When La4SnSe2S (space group I4/mmm) is calculated with r²SCAN, the crystallographic density Dx is 6.040 g/cm³, the nearest-neighbor distance averaged over all atoms is 3.050 Å, the unit-cell parameter a is 6.203 Å, the c is 12.35 Å, the mean bond length at the Se site for 6-fold coordination is 3.098 Å and the mean bond length at the S site for 6-fold coordination is 3.062 Å.
We ran HSE06 on Rh2AgCu3 (space group P4/mmm) (remark: doubtful) and found that its formation energy per atom is 0.1 eV atom⁻¹.
We ran r2SCAN+rVV10 on Hf3STe5 (space group P3m1) and found that its B0 is 28 GPa.
We ran HSE06 on AgInSn (space group P63mc) (remark: doubtful: it includes the strain energy of another functional's geometry) and found that its formation energy per atom is 0.1 eV atom⁻¹.
We ran HLE16 on Be3Cd2Zn2Se7 (space group R3m) and found that its average electron effective mass is 0.25 m0.
When In2ZrF6 (space group C2/m) is calculated with r²SCAN, the ε(0) is 23.
We ran r²SCAN on AgInGeTe2S2 (space group C2) (remark: doubtful) and found that its direction-averaged hole mass mh (harmonic mean) is 0.948 m0.
When AgAlSnS4 (space group I-4) is calculated with HSE06, the unit-cell parameter a is 5.822 Å, the c is 10.11 Å, the crystallographic density Dx is 3.699 g/cm³ and the nearest-neighbor distance averaged over all atoms is 2.326 Å.
We ran PBEsol+D3 on BeZnGe2As4 (space group I-4) (ε_[110] = -1%, uniaxial) and found that its calculated Eg is 0.5 eV.
We ran HSE06+D3 on Al2Se2ClBr (space group Cm) and found that its lowest zone-center optical phonon frequency (negative if imaginary) is 39.82 cm⁻¹.
We ran HSE06 on ScPtGa (space group P-62m) and found that its calculated Eg is 0.0 eV.
When Hf2N2Se (space group P63/mmc) (on the lattice of Hf2N2S) is calculated with HISS, the calculated Eg is 1.9 eV.
When RbIBrCl (space group R3m) is calculated with LDA (remark: doubtful: it includes the strain energy of another functional's geometry), the excess enthalpy over a mechanical mixture of R-3m RbIBr2 and R-3m RbICl2 is 4.951 meV atom⁻¹.
When Al4BAs3P2 (space group R3m) is calculated with LDA (remark: doubtful: it includes the strain energy of another functional's geometry), the formation energy per atom is -0.3 eV atom⁻¹.
We ran PBEsol on Cs2KInBr4 (space group P2/m) (at 3 GPa) and found that its calculated Eg is 2.5 eV.
We ran r²SCAN on Cu3Ag (space group I4/mmm) and found that its phonon-limited basal-plane resistivity at 300 K is 2.182 μΩ-cm, its phonon contribution to the c-axis resistivity at 300 K is 2.087 μΩ-cm, its λ is 0.153 and its mean free path le of conduction electrons at 300 K is 35.40 nm.
When AgCuMgSnTe4 (space group I-4) (ε = +2% along [001], all other strain components zero) is calculated with GW (G₀W₀@HSE06), the calculated minimum vertical band gap is 0.825 eV.
We ran r²SCAN on Rb5AuI4 (space group I4/mmm) (+1.5% biaxial strain in the (001) plane) and found that its unit-cell parameter a is 5.265 Å, its c is 36.49 Å, its crystallographic density Dx is 3.717 g/cm³, its nearest-neighbor distance averaged over all atoms is 3.620 Å, its shortest I–X distance (X in the first shell) is 3.617 Å and its maximum first-shell bond length around iodine is 3.724 Å.
When rock salt InP is calculated with MS2, the formation energy per atom is 0.0 eV atom⁻¹. Experimentally, InP (F-43m) has a formation enthalpy of -88.7 kJ/mol (298 K).
When TiMoCu2 (space group Imm2) is calculated with r2SCAN+D3(BJ)-ATM, the density of electronic states g(E) within roughly 0.2 eV on either side of the Fermi level is 1.015 states/eV per atom and the average vF is 2.013 10⁵ m/s.
We ran LDA on TaWSe3Te (space group P3m1) and found that its density of electronic states g(E) within roughly 0.2 eV on either side of the Fermi level is 0.684 states/eV per atom.
When W2PtRu (space group Amm2) is calculated with PBEsol, the V/N is 15 Å^3/atom.
We ran AM05 on YGaN2 (space group P-4m2) and found that its formation energy per atom is -1.0 eV atom⁻¹.
We ran LAK on CaGa2Te4 (space group P-42m) (remark: doubtful: it includes the strain energy of another functional's geometry) and found that its formation energy per atom is -0.7 eV atom⁻¹.
When rhombohedral ZnIn2S4 (space group R3m) is calculated with vdW-DF-cx, the formation energy per atom is -0.8 eV atom⁻¹.
When CsCuSe (space group Cmcm) is calculated with MACE-MPA-0 (machine-learned potential), the lowest zone-center optical phonon frequency (negative if imaginary) is 30.89 cm⁻¹.
We ran PBEsol on Ti3Mo2 (space group R-3m) (remark: without LO-TO splitting) and found that its highest optical phonon frequency at Γ is 252 cm⁻¹.
We ran PBEsol on NaLi2LaBi2 (space group P-3m1) and found that its lowest zone-center optical phonon frequency (negative if imaginary) is 66.93 cm⁻¹, its κl,avg (300 K) is 3.218 W m-1 K-1, its κL perpendicular to c at 300 K is 3.672 W m-1 K-1, its lattice contribution to the c-axis thermal conductivity at 300 K is 2.311 W m-1 K-1 and its lattice thermal conductivity (κxx + κyy + κzz)/3 at 300 K with one isotope per element is 3.238 W m-1 K-1.
When CaLaPd (space group Cmcm) is calculated with PBEsol (remark: without LO-TO splitting), the highest optical phonon frequency at Γ is 172 cm⁻¹.
When MgHfO3 (space group R-3) (at the lattice parameters of CdHfO3) is calculated with HSE06, the calculated Eg is 6.0 eV.
When CaPd2Au4 (space group I4/mmm) is calculated with r²SCAN, the V/N is 19 Å^3/atom.
We ran MS2 on NiCuPb2 (space group P-3m1) (at the lattice parameters of NiCuSb2) and found that its density of electronic states g(E) within roughly 0.2 eV on either side of the Fermi level is 0.429 states/eV per atom and its average vF is 8.483 10⁵ m/s.